Calculated properties

CuAu-I-type PdMn
functional: DFT (LDA)
remark: not the ground state
magnetization M: 2.2 μB per atom

NaCu₃Cr₂F₁₂ (Cmmm, orthorhombic)
functional: PBE+U
magnetization M: 0.2 μB per atom

Sr2MnAl3O8 (P21)
functional: DFT (r2SCAN)
magnetization M: 0.3 μB per atom

MoMnN (I4̄m2, tetragonal)
functional: DFT (PBE)
magnetization M: 0.7 μB per atom